First-principles data

[DFT (PBEsol)] WIrO5(010) surface in Amm2, 9.8 Å slab: density of states within about 0.2 eV of the Fermi level = 0.267 states/eV per atom
[vdW-DF-cx] ScInNb2S4Se4 in Cm, sheet, 2 layers: density of states within about 0.2 eV of the Fermi level = 0.179 states/eV per atom
[DFT (PBE)] Sn2TiZrSe8 in P2/m, isolated sheet, 2-layer stack: density of states within about 0.2 eV of the Fermi level = 0.241 states/eV per atom
[DFT (PBEsol)] α-Zr(0001) surface in P63/mmc, 10.2 Å slab: density of states within about 0.2 eV of the Fermi level = 1.548 states/eV per atom
[DFT (PBE)] CuCdS2(11-20) surface in P3m1, 5.7 Å slab: density of states within about 0.2 eV of the Fermi level = 0.813 states/eV per atom
[DFT (PBEsol)] rutile MoO2 in P42/mnm: density of states within about 0.2 eV of the Fermi level = 0.530 states/eV per atom, spin polarisation near the Fermi level = 31.57 %, largest spin moment on one atom = 1.659 μB
[r2SCAN meta-GGA] Ti2ZrN3(010) surface in Immm, 8.7 Å slab: density of states within about 0.2 eV of the Fermi level = 0.450 states/eV per atom
[DFT (PBEsol)] MoTi(010) surface in Cmmm, 7.0 Å slab: density of states within about 0.2 eV of the Fermi level = 1.296 states/eV per atom
[DFT (PBEsol)] PtBaSb(11-20) surface in P-6m2, 11.3 Å slab: density of states within about 0.2 eV of the Fermi level = 0.642 states/eV per atom
[r2SCAN+D4] Al in Fm-3m, (001) surface, 10.0 Å film (remark: doubtful): density of states within about 0.2 eV of the Fermi level = 0.398 states/eV per atom
[DFT (PBEsol)] CuNiSi(110) surface in F-43m, 5.7 Å slab: density of states within about 0.2 eV of the Fermi level = 0.584 states/eV per atom
[DFT (PBE)] Ti3Co2NiSi3 in Amm2, (110) surface, 5.2 Å film: density of states within about 0.2 eV of the Fermi level = 0.947 states/eV per atom
[r2SCAN+rVV10] δ′-NbN: density of states within about 0.2 eV of the Fermi level = 0.299 states/eV per atom, mean Fermi velocity = 4.238 10⁵ m/s
[DFT (PBE)] Al2Ru4NbTi(10-10) surface in R-3m, 3.8 Å slab: density of states within about 0.2 eV of the Fermi level = 0.953 states/eV per atom
[DFT-LDA] PtSTe in P63mc, isolated sheet, 1-layer: density of states within about 0.2 eV of the Fermi level = 1.182 states/eV per atom
[DFT-LDA] NiCoSi2(010) surface in Pmn21, 5.1 Å slab: density of states within about 0.2 eV of the Fermi level = 0.904 states/eV per atom
[DFT (PBE)] FeCo, (110) surface slab, t ≈ 8 Å, outermost Fe atoms replaced with Al: density of states within about 0.2 eV of the Fermi level = 0.614 states/eV per atom, spin polarisation near the Fermi level = -7.61 %, largest spin moment on one atom = 2.644 μB
[DFT (PBE)] Heusler FeCo2Ge in Fm-3m, (110) surface, 8.0 Å film: density of states within about 0.2 eV of the Fermi level = 0.521 states/eV per atom, spin polarisation near the Fermi level = -17.87 %, largest spin moment on one atom = 3.019 μB
[DFT (PBE)] TaVSe4(100) surface in Cmmm, 8.7 Å slab: density of states within about 0.2 eV of the Fermi level = 0.485 states/eV per atom, spin polarisation near the Fermi level = 69.33 %, largest spin moment on one atom = 1.594 μB
[revPBE] Pt4Ru, (001) surface slab, film thickness ~14 Å, {110}-oriented with respect to the parent cubic axes, Pd in place of the outermost Pt: density of states within about 0.2 eV of the Fermi level = 1.132 states/eV per atom
[DFT (PBEsol)] RhCuAl4 in I422, (100) surface, 9.0 Å film: density of states within about 0.2 eV of the Fermi level = 0.393 states/eV per atom
[r2SCAN meta-GGA] Heusler AlRu2Nb: density of states within about 0.2 eV of the Fermi level = 0.047 states/eV per atom
[DFT (PBEsol)] TaVO4(100) surface in I-4m2, 5.8 Å slab: density of states within about 0.2 eV of the Fermi level = 0.454 states/eV per atom, spin polarisation near the Fermi level = 85.93 %, largest spin moment on one atom = 1.529 μB
[r2SCAN meta-GGA] BiSnCuAu(11-20) surface in P3m1, 8.7 Å slab: density of states within about 0.2 eV of the Fermi level = 0.412 states/eV per atom
[DFT (PBE)] In2Ni(101) surface in I4/mcm, 10.3 Å slab (remark: doubtful): density of states within about 0.2 eV of the Fermi level = 0.569 states/eV per atom
[DFT (PBEsol)] WC-type VN(11-20) surface, 8.1 Å slab: density of states within about 0.2 eV of the Fermi level = 0.621 states/eV per atom
[rev-vdW-DF2] Fe2AsCl in P4mm, sheet, 2 layers: density of states within about 0.2 eV of the Fermi level = 0.511 states/eV per atom, spin polarisation near the Fermi level = 30.95 %, largest spin moment on one atom = 2.291 μB
[revPBE] ZnPtY(110) surface in I4mm, 7.5 Å slab: density of states within about 0.2 eV of the Fermi level = 0.530 states/eV per atom
[DFT-LDA] ordered Hf0.5Zr0.5N(110) surface in P4/mmm, 6.8 Å slab: density of states within about 0.2 eV of the Fermi level = 0.327 states/eV per atom
[PW91] ε-SnCu3(100) surface in Pmmn, 6.3 Å slab: density of states within about 0.2 eV of the Fermi level = 0.366 states/eV per atom
[WC] NiPtV in C2/c: density of states within about 0.2 eV of the Fermi level = 0.773 states/eV per atom
[DFT (PBEsol)] β-FeB(001) surface, 4.0 Å slab: density of states within about 0.2 eV of the Fermi level = 0.411 states/eV per atom, spin polarisation near the Fermi level = -41.76 %, largest spin moment on one atom = 2.292 μB